| formula | system | method | remark | quadrupole interaction constant C_Q of the ⁷¹Ga nucleus [MHz] | EFG asymmetry parameter η |
|---|---|---|---|---|---|
| low-density a-InGaZnO₄ (ρ = 5.53 g/cm³) | Ga atom (bonded to 4 O; 3.98 Å from the defect) at an O vacancy holding two H (charge +2; as one H on metal and a hydroxyl; the missing O was bonded to 1 Ga and 2 Zn; nearest metals Ga at 2.1 Å, Zn at 2.2 Å, Zn at 2.5 Å, Zn at 3.3 Å and Ga at 3.9 Å) | r²SCAN | such values missed their lab check; a learned potential made the glass | 17.0 | 0.73 |